Relaxed structures from a DFT study of Zn on Al's site near the interface of amorphous Al2O3 on amorphous InGa3Zn2O8

They can include metastable forms and reference structures, such as a clean host or a free molecule. Learned potentials proposed many of the starting structures, and made any amorphous part.

A periodic cell (Al51Ga30In10O158Zn21, net moment 1 μB), relaxed in r2SCAN:
270
Lattice="11 0 0 0 11 0 0 0 25.3497" pbc="T T T"
Ga 8.368 3.952 0.239
O 7.845 9.353 0.234
O 0.275 9.927 0.289
In 2.513 3.873 0.407
Zn 7.501 0.292 0.636
Zn 3.614 0.691 0.704
O 5.617 7.155 0.743
Ga 9.579 9.099 0.939
Ga 5.539 5.21 0.968
Ga 3.377 7.29 1.035
O 8.95 5.512 1.105
O 5.792 3.184 1.195
O 3.689 5.431 1.22
In 0 6.199 1.296
O 1.5 7.787 1.26
O 8.98 2.851 1.595
O 3.018 2.297 1.703
Zn 10.935 2.869 1.699
O 0.39 0.974 1.82
O 3.291 10.127 1.755
Zn 1.435 9.753 1.925
O 8.98 10.555 2.132
O 6.268 0.351 2.165
O 9.859 7.798 2.345
O 0.666 4.476 2.427
Ga 6.038 2.093 2.612
O 6.025 5.488 2.809
Zn 8.3 6.4 2.755
O 3.927 7.817 2.781
O 7.252 7.995 3.104
Ga 10.272 0.372 3.176
Zn 8.715 3.666 3.283
Ga 5.619 7.27 3.306
In 7.284 10.014 3.446
Ga 2.813 2.012 3.473
Ga 3.855 9.875 3.465
O 0.366 9.836 3.632
O 4.65 2.539 3.869
O 7.279 2.452 3.936
Zn 4.75 4.571 3.882
O 0.955 6.735 3.926
Ga 10.707 8.078 3.975
Ga 1.249 4.825 4.122
O 2.871 0.353 4.166
O 10.002 1.869 4.281
O 8.733 5.245 4.295
Zn 2.808 7.142 4.332
O 5.426 9.792 4.409
O 1.755 2.948 4.611
O 3.107 5.212 4.696
O 8.652 10.689 4.918
O 2.959 8.92 5.05
Zn 1.603 10.346 5.139
Ga 8.31 1.533 5.207
O 5.161 7.228 5.15
Ga 5.492 2.461 5.559
O 5.906 4.269 5.614
O 10.03 8.004 5.654
Zn 10.723 2.897 5.858
O 0.527 4.699 5.872
Ga 4.632 8.858 5.971
O 6.664 1.17 6.135
In 7.816 5.002 6.193
Zn 4.808 5.853 6.387
O 8.763 2.882 6.491
In 2.451 3.854 6.546
Zn 10.748 6.335 6.604
O 4.061 2.436 6.747
In 9.124 9.585 6.683
O 0.553 10.3 6.702
O 4.541 10.452 7.003
O 7.093 9.17 7.215
O 0.963 2.441 7.445
Ga 6.318 10.818 7.381
O 9.177 5.761 7.489
O 1.331 7.057 7.498
O 6.315 6.014 7.64
O 3.657 5.093 7.748
Zn 1.533 0.582 7.757
O 4.221 8.051 7.785
Ga 0.854 8.752 7.777
O 8.857 0.267 8.06
Ga 4.455 1.916 8.457
In 8.032 2.223 8.451
O 10.113 8.884 8.489
O 6.131 1.157 8.713
Zn 2.905 6.715 8.688
Ga 3.868 9.784 8.68
In 6.188 7.82 8.769
O 3.153 0.744 8.911
Ga 5.445 4.833 8.924
O 2.032 9.543 8.9
O 7.122 3.994 9.084
Ga 0.368 2.73 9.208
Zn 8.773 5.124 9.242
O 9.644 3.216 9.509
O 5.487 9.687 9.646
O 0.249 0.874 9.723
O 4.513 3.295 9.666
O 1.631 3.949 9.794
Ga 9.599 10.914 9.757
Ga 9.509 7.901 9.913
O 4.868 6.302 9.953
O 7.787 7.312 9.982
Zn 1.907 0.051 10.369
O 10.081 6.227 10.352
Zn 6.307 0.222 10.565
O 8.215 0.974 10.556
O 2.142 6.941 10.614
Ga 3.09 3.344 10.814
O 9.806 9.469 10.985
In 0.781 5.413 11.134
O 3 9.819 11.322
O 2.458 1.763 11.537
In 9.136 2.572 11.631
Zn 7.849 6.297 11.727
Ga 4.438 6.372 11.747
Ga 2.212 8.303 11.891
O 5.321 1.022 12.046
O 10.992 3.524 11.952
O 3.522 4.684 12.029
O 8.233 4.452 12.137
O 6.087 6.886 12.409
Zn 3.677 0.175 12.526
O 10.297 1.092 12.822
Ga 1.079 1.555 12.803
Ga 9.861 9.096 12.823
O 3.512 7.482 12.968
O 8.515 7.824 12.96
O 0.646 8.328 12.984
O 0.639 5.637 13.258
Ga 6.191 1.86 13.389
O 1.962 0.062 13.501
Ga 6.753 8.234 13.523
O 8.035 2.112 13.61
O 5.997 3.674 13.652
Al 0.065 4.048 13.664
Zn 4.122 4.141 13.745
Al 7.836 4.081 13.819
O 6.586 10.029 13.765
O 1.296 2.855 14.06
Al 0.724 7.048 14.249
O 9.728 10.023 14.405
Ga 9.454 0.946 14.571
O 9.563 4.025 14.585
O 7.524 5.598 14.781
Al 3.767 7.504 14.804
O 4.234 5.71 14.998
O 5.537 1.355 15.098
O 5.801 7.614 15.084
O 3.387 9.301 15.085
Al 2.022 10.471 15.139
O 2.114 6.794 15.244
O 10.357 7.278 15.304
Al 6.502 10.839 15.302
O 3.324 3.431 15.475
Al 5.906 5.79 15.611
Al 8.798 6.492 15.723
Al 1.481 2.507 15.827
O 8.098 0.364 15.899
O 10.569 1.897 15.882
Al 2.586 5.131 15.851
Al 9.978 8.994 15.89
O 2.337 0.958 16.017
Al 4.833 2.701 16.137
O 0.888 4.285 16.11
O 8.311 8.221 16.091
O 0.689 9.664 16.051
Al 9.886 3.572 16.379
O 5.869 4.127 16.46
O 5.777 9.804 16.509
Al 6.629 8.21 16.733
Al 4.106 9.372 16.726
O 8.17 2.869 16.93
O 9.069 5.191 16.927
O 4.126 7.659 17.005
O 6.768 6.369 17.163
Al 7.392 4.419 17.346
Al 8.06 1.207 17.469
O 4.411 1.952 17.632
O 2.724 5.325 17.586
O 2.949 10.207 17.639
O 1.623 2.52 17.767
Al 1.189 9.628 17.789
Al 2.775 1.039 17.9
Al 2.967 6.984 18.142
O 10.392 3.462 18.204
Al 1.28 4.339 18.189
O 1.506 7.961 18.243
O 10.3 9.101 18.192
O 6.633 0.605 18.315
O 9.446 0.804 18.495
Al 0.009 1.802 18.538
O 6.938 8.526 18.46
O 0.974 0.21 18.604
O 0.232 5.724 18.63
Al 7.351 6.824 18.944
Al 9.568 5.042 18.958
Al 10.878 7.433 18.989
O 7.616 4.77 19.07
Al 5.248 1.583 19.188
O 9.108 6.859 19.151
Al 6.447 10.045 19.363
Al 9.526 10.242 19.383
O 3.477 0.998 19.639
O 4.787 9.315 19.659
O 3.536 6.778 19.78
O 2.066 4.166 19.911
O 6.032 6.404 20.06
O 6.11 2.851 20.154
O 8.017 10.063 20.247
O 0.533 1.911 20.262
Al 1.051 0.181 20.491
Al 6.235 4.65 20.508
O 5.723 0.419 20.567
Al 4.963 7.789 20.641
O 2.231 9.829 20.589
Al 3.934 10.564 20.641
O 9.841 4.679 20.695
Al 3.07 5.389 20.713
O 0.436 7.442 20.731
O 10.53 10.305 20.807
Al 1.503 3.026 21.143
O 4.487 4.553 21.345
Al 0.109 5.783 21.544
Al 1.801 8.373 21.547
Al 6.672 1.66 21.564
O 6.298 8.511 21.63
O 8.348 2.312 21.928
O 3.568 8.072 21.916
Al 7.626 9.563 21.921
O 7.245 4.887 22.022
O 1.919 5.918 21.985
Al 8.872 4.166 22.095
O 2.809 2.428 22.224
O 1.079 0.428 22.287
O 0.666 4.104 22.252
O 3.975 10.897 22.48
Al 10.665 10.248 22.649
O 7.018 0.073 22.747
Al 4.238 3.388 22.664
O 5.721 2.458 22.85
O 9.871 6.034 22.798
O 9.151 9.09 22.753
Al 2.564 0.825 23.05
O 0.891 8.88 23.061
Al 6.636 5.768 23.444
O 5.043 6.335 23.439
Al 4.247 7.849 23.516
Al 5.418 10.758 23.543
Al 8.791 1.778 23.587
Al 9.312 7.487 23.57
O 10.072 0.58 23.928
O 9.247 3.596 23.859
O 7.635 7.116 24.031
Zn 0.137 4.164 24.082
O 5.412 9.095 24.163
O 4.117 3.478 24.423
O 2.183 0.544 24.709
O 2.925 7.982 24.668
Al 5.77 2.573 24.758
O 6.711 4.587 24.824
Al 1.115 8.402 24.824
O 5.174 0.842 24.911
O 7.569 1.904 24.868
O 10.334 7.731 25.003
O 1.153 5.362 25.116
Al 6.633 8.177 25.085
O 0.66 2.631 25.2
Al 0.496 0.795 25.285

A periodic cell (Al51Ga30In10O158Zn21, charge -1), relaxed in r2SCAN:
270
Lattice="11 0 0 0 11 0 0 0 25.3497" pbc="T T T"
Ga 8.372 4 0.27
O 7.839 9.385 0.283
In 2.514 3.926 0.409
O 0.101 10.157 0.427
Zn 7.497 0.329 0.668
Zn 3.618 0.715 0.702
O 5.613 7.169 0.715
Ga 9.597 9.19 0.927
Ga 5.559 5.207 0.971
Ga 3.516 7.31 1.008
O 5.824 3.203 1.2
O 3.707 5.43 1.224
O 8.999 5.526 1.195
O 1.586 7.768 1.169
In -0.001 6.304 1.395
O 8.936 2.889 1.641
O 3.099 2.342 1.69
Zn 10.863 3.038 1.711
Zn 1.453 9.671 1.696
O 3.295 10.142 1.742
O 0.438 1.215 1.87
O 6.21 0.36 2.174
O 8.935 10.653 2.193
O 0.853 4.561 2.309
O 9.84 7.888 2.365
Ga 5.986 2.1 2.62
O 6.02 5.52 2.819
Zn 8.311 6.454 2.804
O 3.952 7.832 2.783
Ga 10.324 0.452 3.11
O 7.246 8.025 3.139
Zn 8.609 3.689 3.323
Ga 2.778 2.029 3.43
Ga 5.625 7.293 3.369
Ga 3.841 9.912 3.457
In 7.273 10.054 3.463
O 0.394 9.901 3.573
O 0.907 6.773 3.843
O 4.62 2.58 3.878
Zn 4.733 4.597 3.878
O 7.229 2.433 3.97
Ga 10.709 8.183 3.978
Ga 1.27 4.857 4.085
O 2.892 0.397 4.179
O 9.973 1.861 4.325
O 8.697 5.261 4.335
Zn 2.765 7.184 4.278
O 5.404 9.797 4.416
O 1.741 2.991 4.568
O 3.092 5.268 4.687
O 2.931 8.938 5.035
O 8.573 10.678 5.007
Zn 1.582 10.389 5.099
Ga 8.292 1.523 5.239
O 5.16 7.247 5.191
Ga 5.474 2.482 5.558
O 5.877 4.294 5.624
O 10.05 8.042 5.659
O 0.505 4.731 5.821
Zn 10.68 2.939 5.854
Ga 4.594 8.872 5.976
O 6.634 1.202 6.179
In 7.782 5.005 6.241
Zn 4.77 5.873 6.413
O 8.736 2.893 6.519
In 2.426 3.874 6.527
Zn 10.725 6.352 6.591
O 4.033 2.453 6.744
In 9.094 9.582 6.723
O 0.564 10.322 6.692
O 4.517 10.454 7.016
O 7.069 9.176 7.26
O 0.939 2.477 7.436
Ga 6.292 10.826 7.393
O 9.172 5.769 7.505
O 1.325 7.066 7.465
Zn 1.522 0.612 7.735
O 6.287 6.022 7.661
Ga 0.849 8.763 7.75
O 3.615 5.102 7.756
O 4.194 8.051 7.799
O 8.85 0.269 8.102
Ga 4.43 1.922 8.452
In 8.017 2.222 8.489
O 10.116 8.859 8.482
O 6.103 1.16 8.735
Zn 2.856 6.715 8.712
Ga 3.845 9.779 8.693
In 6.162 7.828 8.795
O 3.124 0.748 8.892
Ga 5.425 4.837 8.941
O 2.013 9.526 8.909
O 7.11 4.005 9.077
Ga 0.358 2.74 9.209
Zn 8.765 5.132 9.264
O 9.642 3.231 9.542
O 0.237 0.888 9.727
O 4.488 3.3 9.663
O 5.459 9.694 9.667
O 1.601 3.956 9.829
Ga 9.583 10.942 9.804
Ga 9.508 7.91 9.924
O 4.848 6.3 9.974
O 7.78 7.33 9.986
Zn 1.889 0.033 10.355
O 10.053 6.23 10.392
Zn 6.29 0.232 10.579
O 8.199 1.007 10.582
O 2.086 6.92 10.623
Ga 3.071 3.343 10.826
O 9.805 9.478 10.996
In 0.733 5.388 11.206
O 2.987 9.8 11.31
O 2.453 1.737 11.502
In 9.168 2.589 11.678
Zn 7.868 6.306 11.736
Ga 4.451 6.356 11.776
Ga 2.199 8.284 11.891
O 3.536 4.665 12.047
O 5.309 1.022 12.063
O 0.009 3.522 12.073
O 8.212 4.45 12.128
O 6.099 6.892 12.411
Zn 3.668 0.162 12.512
O 10.293 1.033 12.8
Ga 1.066 1.532 12.767
Ga 9.87 9.111 12.85
O 3.509 7.475 12.968
O 8.525 7.833 12.965
O 0.642 8.329 13
O 0.655 5.648 13.307
Ga 6.195 1.85 13.405
O 1.967 0.041 13.487
Ga 6.764 8.236 13.534
O 8.039 2.092 13.615
O 6.004 3.665 13.653
Zn 4.121 4.103 13.765
Al 7.844 4.082 13.817
O 6.6 10.034 13.768
Al 0.176 4.052 13.855
O 1.398 2.77 14.027
Al 0.722 7.069 14.289
O 9.732 10.014 14.444
Ga 9.461 0.926 14.573
O 9.548 3.99 14.581
O 7.525 5.604 14.769
Al 3.774 7.504 14.81
O 4.226 5.698 14.991
O 5.543 1.349 15.119
O 5.79 7.61 15.075
O 3.414 9.304 15.086
Al 2.05 10.474 15.128
O 2.125 6.816 15.267
Al 6.513 10.833 15.312
O 10.361 7.284 15.354
O 3.337 3.421 15.509
Al 5.903 5.783 15.596
Al 8.789 6.5 15.733
Al 1.532 2.497 15.806
O 0.867 4.287 15.839
Al 2.569 5.131 15.839
O 8.104 0.357 15.915
O 10.588 1.887 15.859
O 2.367 0.947 16.036
Al 9.987 9.005 15.967
O 0.727 9.664 16.026
O 8.294 8.225 16.076
Al 4.835 2.681 16.171
Al 9.861 3.533 16.365
O 5.869 4.114 16.447
O 5.785 9.796 16.506
Al 6.629 8.207 16.735
Al 4.12 9.356 16.735
O 8.168 2.846 16.944
O 9.05 5.156 16.9
O 4.123 7.638 16.998
O 6.753 6.365 17.142
Al 7.378 4.396 17.34
Al 8.062 1.188 17.489
O 2.674 5.289 17.584
O 2.98 10.202 17.649
O 4.419 1.952 17.681
O 1.645 2.565 17.754
Al 1.228 9.635 17.759
Al 2.789 1.03 17.928
Al 2.952 6.965 18.131
O 10.287 9.141 18.085
O 10.426 3.463 18.178
O 1.501 7.962 18.189
O 6.637 0.595 18.33
Al 1.288 4.334 18.321
O 9.471 0.814 18.494
Al 0.032 1.798 18.548
O 0.223 5.742 18.499
O 6.923 8.519 18.461
O 1.005 0.213 18.581
Al 9.555 5.092 18.859
Al 7.335 6.814 18.918
Al 10.855 7.442 18.897
O 7.603 4.775 19.043
O 9.089 6.896 18.965
Al 5.255 1.558 19.239
Al 6.466 10.039 19.395
Al 9.568 10.248 19.375
O 4.808 9.319 19.639
O 3.475 0.95 19.678
O 3.538 6.777 19.762
O 1.956 4.23 20.046
O 6.053 6.393 20.074
O 6.13 2.848 20.18
O 8.061 10.084 20.23
O 0.575 1.868 20.262
Al 1.104 0.12 20.492
Al 6.286 4.646 20.541
O 5.755 0.412 20.597
O 9.804 4.853 20.582
O 0.306 7.486 20.615
Al 5.021 7.8 20.622
O 2.226 9.716 20.578
Al 3.906 10.482 20.676
Al 3.037 5.46 20.798
O 10.562 10.289 20.801
Al 1.342 3.051 21.256
O 4.462 4.558 21.347
Al 0.101 5.848 21.479
Al 1.845 8.126 21.506
Al 6.718 1.675 21.589
O 6.388 8.539 21.575
O 8.411 2.331 21.95
O 1.879 6.194 21.915
O 3.706 8.152 21.873
Al 7.686 9.609 21.916
O 7.364 4.859 22.015
Al 9.083 4.164 22.074
O 0.237 3.964 22.235
O 1.145 0.324 22.295
O 2.715 2.507 22.302
O 3.978 10.944 22.5
Al 4.226 3.401 22.667
Al 10.771 10.161 22.672
O 7.043 0.095 22.752
O 9.921 6.091 22.806
O 9.193 9.139 22.791
O 5.719 2.474 22.853
Al 2.565 0.858 23.083
O 0.924 8.662 23.058
O 5.171 6.326 23.334
Al 6.756 5.755 23.418
Al 4.376 7.832 23.441
Al 5.439 10.783 23.533
Al 8.843 1.85 23.62
Al 9.357 7.534 23.591
O 10.152 0.701 23.935
O 9.236 3.661 23.95
Zn 0.126 4.381 24.079
O 7.69 7.134 24.058
O 5.467 9.11 24.14
O 4.135 3.523 24.431
Al 1.243 7.661 24.613
O 3.068 7.786 24.593
O 2.149 0.68 24.748
Al 5.784 2.583 24.757
O 5.175 0.858 24.908
O 7.574 1.91 24.873
O 6.739 4.631 24.853
O 1.132 5.749 24.954
O 10.345 7.767 25.044
Al 6.668 8.195 25.087
O 0.699 2.866 25.234
Al 0.468 0.918 25.328

A periodic cell (Al51Ga30In10O158Zn21, net moment 1 μB), relaxed in HSE06:
270
Lattice="11 0 0 0 11 0 0 0 25.3497" pbc="T T T"
Ga 8.378 3.991 0.227
O 7.844 9.342 0.232
O 0.278 9.932 0.288
In 2.533 3.869 0.375
Zn 7.454 0.269 0.611
Zn 3.608 0.701 0.699
O 5.617 7.149 0.698
Ga 9.58 9.102 0.938
Ga 5.544 5.215 0.952
Ga 3.387 7.281 1.01
O 8.955 5.545 1.087
O 5.8 3.182 1.181
O 3.696 5.427 1.182
O 1.508 7.786 1.242
In 0.002 6.207 1.288
O 8.992 2.892 1.571
O 3.01 2.316 1.701
Zn 10.95 2.893 1.662
O 0.38 0.993 1.795
O 3.288 10.155 1.778
Zn 1.441 9.743 1.913
O 8.985 10.542 2.142
O 6.281 0.359 2.178
O 9.875 7.806 2.343
O 0.604 4.504 2.458
Ga 6.058 2.105 2.606
O 3.941 7.817 2.745
O 6.013 5.503 2.788
Zn 8.306 6.415 2.751
Ga 10.28 0.387 3.149
O 7.246 8.007 3.083
Zn 8.726 3.663 3.28
Ga 5.619 7.281 3.296
In 7.293 10.015 3.442
Ga 2.828 2.032 3.474
Ga 3.867 9.911 3.475
O 0.37 9.855 3.623
O 7.294 2.452 3.928
O 4.667 2.551 3.86
Zn 4.759 4.582 3.882
O 0.96 6.76 3.941
Ga 10.713 8.098 3.973
Ga 1.25 4.847 4.124
O 2.887 0.382 4.181
O 10 1.851 4.287
O 8.705 5.247 4.289
Zn 2.821 7.155 4.287
O 5.439 9.784 4.4
O 1.771 2.972 4.605
O 3.109 5.227 4.682
O 8.614 10.685 4.944
O 2.976 8.932 5.016
O 5.157 7.228 5.135
Zn 1.611 10.343 5.124
Ga 8.304 1.529 5.207
Ga 5.48 2.471 5.56
O 5.907 4.272 5.612
O 10.027 8.033 5.646
Zn 10.711 2.913 5.865
O 0.531 4.707 5.867
Ga 4.633 8.854 5.956
O 6.651 1.188 6.136
In 7.809 4.994 6.179
Zn 4.808 5.863 6.392
O 8.756 2.875 6.489
In 2.447 3.864 6.532
Zn 10.745 6.352 6.599
O 4.056 2.449 6.748
In 9.105 9.582 6.69
O 0.6 10.309 6.714
O 4.542 10.443 6.991
O 7.091 9.181 7.236
Ga 6.309 10.826 7.368
O 0.961 2.474 7.455
O 9.166 5.75 7.46
O 1.311 7.077 7.514
O 6.307 6.013 7.646
O 3.64 5.094 7.737
Zn 1.522 0.619 7.76
O 4.225 8.048 7.764
Ga 0.858 8.775 7.797
O 8.859 0.273 8.066
Ga 4.449 1.917 8.453
In 8.028 2.221 8.451
O 10.106 8.883 8.474
O 6.124 1.154 8.708
Zn 2.89 6.715 8.683
Ga 3.869 9.776 8.658
In 6.175 7.819 8.769
O 3.152 0.735 8.892
Ga 5.436 4.833 8.925
O 2.053 9.509 8.938
O 7.109 3.984 9.065
Ga 0.362 2.738 9.22
Zn 8.766 5.123 9.216
O 9.636 3.21 9.506
O 5.47 9.68 9.643
O 0.257 0.875 9.709
O 4.489 3.295 9.656
O 1.617 3.946 9.83
Ga 9.599 10.935 9.761
Ga 9.491 7.903 9.892
O 4.864 6.299 9.955
O 7.777 7.302 9.967
O 10.076 6.237 10.332
Zn 1.929 0.051 10.366
Zn 6.293 0.227 10.564
O 8.219 0.987 10.561
O 2.148 6.915 10.641
Ga 3.084 3.342 10.829
O 9.788 9.468 10.965
In 0.751 5.418 11.136
O 2.976 9.816 11.366
O 2.45 1.758 11.551
In 9.129 2.582 11.637
Zn 7.821 6.301 11.732
Ga 4.42 6.368 11.747
Ga 2.209 8.288 11.905
O 10.963 3.545 11.951
O 3.557 4.666 12.037
O 5.327 1.01 12.072
O 8.21 4.447 12.145
O 6.064 6.896 12.413
Zn 3.683 0.152 12.558
O 10.308 1.119 12.828
Ga 1.095 1.538 12.838
Ga 9.85 9.076 12.794
O 8.489 7.834 12.948
O 3.501 7.468 12.987
O 0.628 8.306 12.975
O 0.64 5.622 13.254
Ga 6.199 1.847 13.412
O 1.968 0.059 13.549
Ga 6.734 8.232 13.532
O 8.04 2.104 13.612
O 6.008 3.656 13.688
Al 0.053 4.04 13.661
Zn 4.143 4.149 13.761
Al 7.834 4.078 13.831
O 6.566 10.021 13.795
O 1.292 2.862 14.067
Al 0.72 7.028 14.241
O 9.719 10.029 14.357
Ga 9.448 0.958 14.564
O 9.56 4.024 14.591
O 7.524 5.593 14.796
Al 3.754 7.491 14.826
O 4.236 5.708 15.02
O 5.543 1.351 15.118
O 5.809 7.608 15.102
O 3.373 9.284 15.107
O 2.102 6.772 15.245
Al 2.015 10.462 15.185
O 10.337 7.27 15.269
Al 6.497 10.832 15.328
O 3.328 3.429 15.481
Al 5.908 5.79 15.63
Al 8.788 6.487 15.743
Al 1.47 2.507 15.837
Al 9.967 8.988 15.803
O 8.103 0.357 15.901
O 10.562 1.898 15.877
Al 2.584 5.119 15.863
O 2.323 0.962 16.034
Al 4.836 2.704 16.149
O 0.886 4.279 16.125
O 8.326 8.229 16.102
O 0.648 9.661 16.071
Al 9.89 3.567 16.386
O 5.872 4.129 16.482
O 5.769 9.791 16.528
Al 6.639 8.209 16.744
Al 4.098 9.352 16.745
O 8.175 2.862 16.937
O 9.077 5.185 16.935
O 4.117 7.639 17.006
O 6.793 6.371 17.166
Al 7.404 4.411 17.351
Al 8.07 1.198 17.474
O 4.413 1.943 17.635
O 2.716 5.316 17.593
O 2.92 10.196 17.622
O 1.618 2.516 17.774
Al 1.156 9.614 17.816
Al 2.767 1.031 17.904
Al 2.961 6.97 18.148
O 10.392 3.46 18.211
Al 1.274 4.332 18.193
O 1.509 7.947 18.249
O 6.643 0.594 18.319
O 10.336 9.094 18.297
O 9.454 0.801 18.5
Al 0.013 1.802 18.546
O 6.94 8.514 18.471
O 0.976 0.214 18.616
O 0.236 5.715 18.661
Al 9.571 5.039 18.97
Al 7.359 6.816 18.954
Al 10.886 7.429 19.021
O 7.617 4.763 19.072
Al 5.256 1.568 19.183
O 9.114 6.847 19.163
Al 6.449 10.03 19.376
Al 9.539 10.254 19.411
O 3.487 0.988 19.63
O 4.777 9.31 19.644
O 3.546 6.759 19.779
O 2.081 4.152 19.903
O 6.04 6.395 20.066
O 6.121 2.834 20.154
O 8.022 10.068 20.249
O 0.537 1.916 20.267
Al 1.049 0.192 20.501
Al 6.243 4.637 20.505
O 5.724 0.407 20.564
Al 4.961 7.783 20.631
O 2.228 9.843 20.591
Al 3.937 10.56 20.634
O 9.836 4.674 20.707
Al 3.086 5.366 20.704
O 0.47 7.422 20.755
O 10.528 10.329 20.837
Al 1.517 3.024 21.14
O 4.502 4.532 21.333
Al 0.112 5.77 21.544
Al 6.678 1.646 21.559
Al 1.799 8.403 21.551
O 6.293 8.532 21.598
O 8.351 2.3 21.931
O 3.553 8.066 21.905
Al 7.628 9.564 21.917
O 7.249 4.874 22.02
O 1.937 5.84 22.007
Al 8.864 4.137 22.086
O 2.821 2.421 22.217
O 0.692 4.107 22.24
O 1.083 0.438 22.294
O 3.976 10.895 22.473
O 7.02 0.069 22.74
Al 4.254 3.371 22.65
Al 10.666 10.262 22.662
O 5.728 2.437 22.846
O 9.902 6.044 22.808
O 9.152 9.097 22.753
Al 2.571 0.824 23.045
O 0.892 8.894 23.064
Al 6.643 5.771 23.43
O 5.057 6.349 23.397
Al 4.251 7.854 23.499
Al 5.42 10.761 23.525
Al 8.792 1.782 23.592
Al 9.327 7.495 23.563
O 10.076 0.588 23.929
O 9.246 3.598 23.852
O 7.645 7.12 24.003
Zn 0.141 4.174 24.068
O 5.42 9.097 24.14
O 4.132 3.466 24.406
O 2.19 0.544 24.701
O 2.931 7.985 24.655
Al 5.781 2.561 24.752
O 6.718 4.599 24.818
Al 1.117 8.411 24.822
O 5.183 0.828 24.91
O 7.568 1.891 24.86
O 10.339 7.745 25
O 1.154 5.343 25.142
Al 6.639 8.172 25.057
O 0.682 2.634 25.177
Al 0.504 0.802 25.274
